crystal; case; expt.; theory; remark; result
Pm-3m FeCo(110) on P63/mmc WSe2(0001); -; -; r²SCAN+rVV10 with HSE06 band edges; this method failed a lab check: a barrier's change between two metals on one substrate; "n-type Schottky barrier 0.61 eV; p-type Schottky barrier 0.80 eV"
Rh/GaSb (001) Schottky contact; -; -; r²SCAN with HSE06 band edges; "this method failed a lab check: a barrier's change between two contacts on one III–V crystal; this method failed a lab check: a barrier's change between two nitrides or other such compounds on Si or Ge"; "n-type Schottky barrier 0.43 eV; p-type Schottky barrier 0.11 eV"
YS on 6H-SiC(0001); -; -; r²SCAN with HSE06 band edges; this method failed its lab check; "n-type Schottky barrier 0.95 eV; p-type Schottky barrier 1.96 eV"
tetragonal CuMnAs (001)/monoclinic HfSe₃ (101) Schottky contact; -; -; r²SCAN+rVV10 with HSE06 band edges; this method failed a lab check: a barrier's change between two metals on one substrate; "n-type Schottky barrier 0.78 eV; p-type Schottky barrier 0.05 eV"
Co on ZnO(000-1); -; -; r²SCAN with HSE06 band edges; this method failed its lab check; "n-type Schottky barrier -0.19 eV; p-type Schottky barrier 2.69 eV"
cubic La (110)/tetragonal La₂O₂Te (103) Schottky contact; -; -; r²SCAN+rVV10 with HSE06 band edges; this method failed a lab check: a barrier's change between two metals on one substrate; "n-type Schottky barrier 0.61 eV; p-type Schottky barrier 2.00 eV"
Fm-3m TiC(100) on R3c ZnSnO3(11-20); -; -; r²SCAN+rVV10 with HSE06 band edges; this method failed a lab check: a barrier's change between two metals on one substrate; "n-type Schottky barrier 0.30 eV; p-type Schottky barrier 2.85 eV"
Fm-3m Au(111) on F-43m InAs(111)A; -; Au on InAs: Schottky barrier for holes = 0.47 eV (p-type); r²SCAN+rVV10 with HSE06 band edges; this method failed a lab check: a barrier's change between two metals on one substrate; "n-type Schottky barrier -0.07 eV; p-type Schottky barrier 0.36 eV"
Ti/diamond (111) Schottky contact; -; -; r²SCAN with HSE06 band edges; this method failed its lab check; "n-type Schottky barrier 4.11 eV; p-type Schottky barrier 1.18 eV"
bcc W (110)/hexagonal SrIn₂P₂ (0001) Schottky contact; -; -; r²SCAN+rVV10 with HSE06 band edges; this method failed a lab check: a barrier's change between two metals on one substrate; "n-type Schottky barrier 0.97 eV; p-type Schottky barrier 0.03 eV"
4H-SiC with a Ba₀.₇Sc₀.₃O₁.₁₅ overlayer; -; -; r²SCAN with hybrid band edges; "a learned potential made the glass; this method failed a lab check: barrier for electrons"; conduction-band edge of Ba₀.₇Sc₀.₃O₁.₁₅ above that of 4H-SiC -0.02 eV
orthorhombic LaRh (010)/tetragonal BaS₃ (100) Schottky contact; -; -; r²SCAN+rVV10 with HSE06 band edges; this method failed a lab check: a barrier's change between two metals on one substrate; "n-type Schottky barrier 0.91 eV; p-type Schottky barrier 1.54 eV"
platinum substitution for zirconium at the ZrB₂(0001)/GaN(0001) interface; areal density 2.85 × 10¹⁴ cm⁻²; -; r²SCAN; "the cell has a built-in field; a lone dopant may differ; an idealized interface; this method failed its lab check on Si and Ge"; "Schottky barrier height for electrons, φ_Bn 0.66 eV; p-type Schottky barrier height 1.69 eV"
hexagonal NiSb (101̄1)/tetragonal PbTiO₃ (100) Schottky contact; -; -; r²SCAN+rVV10 with HSE06 band edges; this method failed a lab check: a barrier's change between two metals on one substrate; "n-type Schottky barrier 1.04 eV; p-type Schottky barrier 1.82 eV"
Si with a Ga₀.₆Ta₀.₄O₁.₉ overlayer; -; -; r²SCAN with hybrid band edges; "a learned potential made the glass; this method failed its lab check"; "conduction-band edge of Ga₀.₆Ta₀.₄O₁.₉ above that of Si 0.571 eV; valence-band edge of Si above that of Ga₀.₆Ta₀.₄O₁.₉ 4.204 eV"
MoSi₂(110)/Si(111) interface with Bi substituted for Si; areal density 1.95 × 10¹⁴ cm⁻²; -; HSE; "a lone dopant may differ; an idealized interface; the same calculation in r2SCAN failed its lab check"; "Schottky barrier height for electrons, φ_Bn 0.28 eV; p-type Schottky barrier height 0.87 eV"
Ir (111) coating on Mg-terminated cubic perovskite-type KMgF₃ (001); -; -; r²SCAN+rVV10 with HSE06 band edges; -; n-type Schottky barrier 5.26 eV
Cd (0001) coating on monazite-type LaPO₄ (010); -; -; r²SCAN+rVV10 with HSE06 band edges; -; n-type Schottky barrier 3.12 eV
cubic ScPd₃ (100)/cubic InP (110) Schottky contact; -; -; r²SCAN+rVV10 with HSE06 band edges; this method failed a lab check: a barrier's change between two metals on one substrate; "n-type Schottky barrier 0.29 eV; p-type Schottky barrier 1.09 eV"
rhombohedral Ni₃S₂ (101̄1)/cubic CaSe (100) Schottky contact; -; -; r²SCAN+rVV10 with HSE06 band edges; this method failed a lab check: a barrier's change between two metals on one substrate; "n-type Schottky barrier 1.29 eV; p-type Schottky barrier 1.55 eV"
Hf/AlP (001) Schottky contact; -; -; r²SCAN with HSE06 band edges; "this method failed a lab check: a barrier's change between two contacts on one III–V crystal; this method failed a lab check: a barrier's change between two nitrides or other such compounds on Si or Ge"; "n-type Schottky barrier 0.49 eV; p-type Schottky barrier 1.77 eV"
I41/amd YSi2(101) on P-1 HfZrO4(110) [baddeleyite (110)]; -; -; r²SCAN+rVV10 with HSE06 band edges; this method failed a lab check: a barrier's change between two metals on one substrate; "n-type Schottky barrier 1.11 eV; p-type Schottky barrier 4.25 eV"
D03 LaMg₃ (111)/paraelectric BaAl₂O₄ (0001) Schottky contact; -; -; r²SCAN+rVV10 with HSE06 band edges; this method failed a lab check: a barrier's change between two metals on one substrate; "n-type Schottky barrier 0.48 eV; p-type Schottky barrier 5.16 eV"
Nb₃Ga/SiGe (110) Schottky contact; -; -; r²SCAN with HSE06 band edges; this method failed its lab check; "n-type Schottky barrier 0.50 eV; p-type Schottky barrier 0.53 eV"